Formula & Case & Method & Remark & Result \\
\hline
otherwise H-covered Si(001)-2×1 with rebonded SB steps & reaction SiH3Cl(g) → SiH3* + Cl* (dissociative adsorption) at the two atoms of the upper terrace's last dimer (bare Si and bare Si), 4.73 nm² cell & transition-state theory on RPBE//r2SCAN+rVV10 & r2SCAN+rVV10 missed its lab check on barriers & log10 of the gas-surface reaction rate in s⁻¹ per free site at a reactant gas pressure of 1 Torr and 400 °C -0.6; log10 of the gas-surface reaction rate in s⁻¹ per free site at a reactant gas pressure of 1 Torr and 600 °C 0.1; log10 of the gas-surface reaction rate in s⁻¹ per free site at a reactant gas pressure of 1 Torr and 800 °C 0.5; log10 of the gas-surface reaction rate in s⁻¹ per free site at a reactant gas pressure of 1 Torr and 1000 °C 0.8 \\
bare TiN(100) facet & reaction Si2H6 → SiH3* + SiH3* (dissociative adsorption), 1.16 nm² supercell & transition-state theory on RPBE//r2SCAN+rVV10 & r2SCAN+rVV10 missed its lab check on barriers & log10 of the gas-surface reaction rate in s⁻¹ per free site at a reactant gas pressure of 1 Torr and 300 °C -5.3; log10 of the gas-surface reaction rate in s⁻¹ per free site at a reactant gas pressure of 1 Torr and 400 °C -4.4 \\
Si$_{0.5}$Ge$_{0.5}$(100)-(2×1) with one Cl per dimer atom & etch step Cl2(g) → Cl (near the surface, with no covalent bond to it) + Cl (on a further Si), with none of the surface's bonds parted (the first reaction of Cl2 near the Si-Si back bond of (*Si)SiCl3; once the site has reacted with 2 Cl2), 1.22 nm² supercell & transition-state theory on rev-vdW-DF2//r2SCAN+rVV10 & r2SCAN+rVV10 missed its lab check on barriers; a higher saddle may lie on the way; a lower path may exist; another bond may react more easily; includes the strain of a crowded layer; one random arrangement of the alloy & log10 of the rate of passing over the activation barrier in s⁻¹ per available site, gas reactant at 1 Torr, 25 °C -10.5; log10 of the rate of passing over the activation barrier in s⁻¹ per available site, gas reactant at 1 Torr, 250 °C -5.0; log10 of the rate of passing over the activation barrier in s⁻¹ per available site, gas reactant at 1 Torr, 600 °C -2.0; base-10 logarithm of the forward rate constant in s⁻¹ at 25 °C, with the adsorbed state as the initial state -3.8; base-10 logarithm of the forward rate constant in s⁻¹ at 250 °C, with the adsorbed state as the initial state 2.7 \\
clean Si(001)-2x1, one subsurface Sb just under the site & reaction SiH4(g) → SiH3* + H* (dissociative adsorption) at the two atoms of one dimer (bare Si and bare Si), 2.36 nm² supercell & transition-state theory on HSE06-D3(BJ)//r2SCAN+rVV10 & r2SCAN+rVV10 missed its lab check on barriers; a barrierless path may exist; its electronic state is in doubt & log10 of the gas-surface reaction rate in s⁻¹ per free site at a reactant gas pressure of 1 Torr and 400 °C 2.7; log10 of the gas-surface reaction rate in s⁻¹ per free site at a reactant gas pressure of 1 Torr and 600 °C 2.8; log10 of the gas-surface reaction rate in s⁻¹ per free site at a reactant gas pressure of 1 Torr and 800 °C 2.9; log10 of the gas-surface reaction rate in s⁻¹ per free site at a reactant gas pressure of 1 Torr and 1000 °C 3.0; base-10 logarithm of the rate constant (s⁻¹) at 400 °C, with the adsorbed state as the initial state 9.3; base-10 logarithm of the rate constant (s⁻¹) at 600 °C, with the adsorbed state as the initial state 9.9 \\